When La substituting for Ca in BaSrCa2Pt [P2/m] (1 in 12) is calculated with DFT (PBEsol), the DOS within ~0.4 eV of E_F is 0.847 states/eV per atom.

When a neutral cobalt vacancy (V(Co)) in YCoSb2 [#129] (simulation box of 32 atoms) is calculated with BEEF-vdW, the DOS within ~0.4 eV of E_F is 0.575 states/eV per atom, the spin polarisation near the Fermi level is -3.44 %, the net magnetic moment of the simulation cell (spin only) is 5.254 Bohr magnetons and the maximum local spin moment is 0.905 Bohr magnetons.

When Ti9Ge2Te16 [C2/m] (middle pair) is calculated with hybrid DFT (HSE06), the DOS within ~0.4 eV of E_F is 0.343 states/eV per atom.

We ran LDA+SOC on Ti8Ga4CN3 [P-3m1] and found that its DOS within ~0.4 eV of E_F is 0.432 states/eV per atom.

We ran WC on TaNb3W3Mo [#160] and found that its DOS within ~0.4 eV of E_F is 0.718 states/eV per atom.

When a silver-on-platinum substitution (Ag(Pt)) (next to 8 Ni and 4 Pt) in Fe3Pt2Pd2Ni3 [#99] (12.5% Ag doping) is calculated with DFT (r2SCAN), the DOS within ~0.4 eV of E_F is 0.767 states/eV per atom, the spin polarisation near the Fermi level is -57.40 %, the net magnetic moment of the simulation cell (spin only) is 50.53 Bohr magnetons and the maximum local spin moment is 3.185 Bohr magnetons.

We ran HISS on Co substituting for Pd (next to 7 Ge and 1 Pd) in Pd3Ge4 [R-3m] (1 in 12) and found that its DOS within ~0.4 eV of E_F is 0.277 states/eV per atom.

We ran DFT (LDA) on a selenium-on-tellurium substitution (Se(Te)) in Y5Ni2Te [#69] (1 of 4 replaced) and found that its DOS within ~0.4 eV of E_F is 1.022 states/eV per atom.

We ran r2SCAN+D3(BJ) on a neutral antimony vacancy (V(Sb)) in Ba3Sr2Sb3 [#193] (simulation box of 32 atoms) and found that its DOS within ~0.4 eV of E_F is 0.479 states/eV per atom.

We ran hybrid DFT (HSE06) on HfZrMoN3 [#187] and found that its DOS within ~0.4 eV of E_F is 0.421 states/eV per atom.

When Ta2NbWC2 [#156] is calculated with DFT (PBEsol), the DOS within ~0.4 eV of E_F is 0.336 states/eV per atom.

When Nb2CSb [#166] is calculated with hybrid DFT (HSE06), the DOS within ~0.4 eV of E_F is 0.515 states/eV per atom.

When Bi substituting for Sn in SnSbAs2 [R3m] (25% Bi) is calculated with DFT (r2SCAN), the DOS within ~0.4 eV of E_F is 0.339 states/eV per atom.

We ran hybrid DFT (HSE06) on Ti3Ta2NbRu6 [P4mm] and found that its DOS within ~0.4 eV of E_F is 0.690 states/eV per atom.

We ran r2SCAN+SOC on a neutral Y vacancy in Y2HfP3 [P-3m1] (24-atom cell) and found that its DOS within ~0.4 eV of E_F is 0.191 states/eV per atom.

When NbFeSe2 [#14] is calculated with r2SCAN+D3(BJ), the DOS within ~0.4 eV of E_F is 0.369 states/eV per atom, the spin polarisation near the Fermi level is -14.24 % and the maximum local spin moment is 2.568 Bohr magnetons.

When Bi2Te3-type In2Te3 [R-3m] is calculated with HISS, the DOS within ~0.4 eV of E_F is 0.191 states/eV per atom.

When a neutral iron vacancy (V(Fe)) in CFTS [#111] (simulation box of 32 atoms) is calculated with DFT (PBEsol), the DOS within ~0.4 eV of E_F is 0.474 states/eV per atom, the spin polarisation near the Fermi level is -13.96 %, the net magnetic moment of the simulation cell (spin only) is 4.538 Bohr magnetons and the maximum local spin moment is 3.143 Bohr magnetons.

When TiTa2Mn3 [P4/mmm] is calculated with GAM, the DOS within ~0.4 eV of E_F is 0.662 states/eV per atom, the spin polarisation near the Fermi level is -36.06 % and the maximum local spin moment is 0.620 Bohr magnetons.

We ran DFT (LDA) on a neutral chromium-on-magnesium antisite (Cr(Mg)) (next to 1 Cr, 1 Ga and 10 Mg) in Mg14CrGa [#187] (simulation box of 32 atoms) (remark: doubtful: the run may have ended in a false, metastable or unconverged electronic or spin state) and found that its DOS within ~0.4 eV of E_F is 0.763 states/eV per atom, its net magnetic moment of the simulation cell (spin only) is 0.000 Bohr magnetons and its maximum local spin moment is 0.000 Bohr magnetons.

We ran DFT (r2SCAN) on Gd2Au2Sn [P4/mbm] and found that its DOS within ~0.4 eV of E_F is 0.474 states/eV per atom, its spin polarisation near the Fermi level is -6.86 % and its maximum local spin moment is 7.117 Bohr magnetons.

When a neutral indium vacancy (V(In)) (site 2 of 2) in Mg5In4Ga [#123] (simulation box of 40 atoms) is calculated with SOGGA (remark: doubtful), the DOS within ~0.4 eV of E_F is 0.391 states/eV per atom.

We ran optPBE-vdW on a mercury-on-gold substitution (Hg(Au)) (site 1 of 2) in Au3Ag12Cu [#123] (1 of 6 replaced) and found that its DOS within ~0.4 eV of E_F is 0.282 states/eV per atom.

When W3VS4Se4 [#156] is calculated with r2SCAN+D3(BJ), the DOS within ~0.4 eV of E_F is 0.107 states/eV per atom, the spin polarisation near the Fermi level is -41.13 % and the maximum local spin moment is 0.965 Bohr magnetons.

When a nickel-on-silicon substitution (Ni(Si)) in Heusler Co2FeSi (1 of 8 replaced) is calculated with hybrid DFT (HSE06), the DOS within ~0.4 eV of E_F is 0.119 states/eV per atom, the spin polarisation near the Fermi level is 86.27 %, the net magnetic moment of the simulation cell (spin only) is 50 Bohr magnetons and the maximum local spin moment is 3.320 Bohr magnetons.

When Ti4In2C [#141] is calculated with DFT (PBEsol), the DOS within ~0.4 eV of E_F is 0.771 states/eV per atom, the G_Hill is 69.53 GPa, the Young's modulus (Voigt–Reuss–Hill average) is 177.7 GPa, the elastic tensor component C11 is 266.0 GPa, the elastic tensor component C12 is 73.48 GPa and the elastic tensor component C13 is 84.24 GPa.

We ran DFT (r2SCAN) on WRu3Si2 [P4/mmm] and found that its DOS within ~0.4 eV of E_F is 0.368 states/eV per atom.

When Hf10ZrTiSn4Ge2 [#44] is calculated with DFT (r2SCAN), the DOS within ~0.4 eV of E_F is 0.438 states/eV per atom and the formation energy referenced to the Amm2 phases of Hf5ZrSn2Ge and Hf5TiSn2Ge is 3.064 meV/atom.

We ran DFT (PBEsol) on a neutral Mo-on-W antisite in WMo7 [P4/mmm] (32-atom cell) and found that its DOS within ~0.4 eV of E_F is 0.663 states/eV per atom.

We ran hybrid DFT (HSE06) on Re substituting for Cu in TiCu2Al [Fm-3m] (1 in 16) and found that its DOS within ~0.4 eV of E_F is 0.313 states/eV per atom.

When a neutral tellurium-on-selenium antisite (Te(Se)) (site 2 of 2) in Pt3TeSSe4 [#143] (simulation box of 27 atoms) is calculated with rev-vdW-DF2, the DOS within ~0.4 eV of E_F is 0.318 states/eV per atom.

We ran r2SCAN+rVV10 on a zinc-on-platinum substitution (Zn(Pt)) in PtAg3 [#221] (1 of 8 replaced) and found that its DOS within ~0.4 eV of E_F is 0.247 states/eV per atom.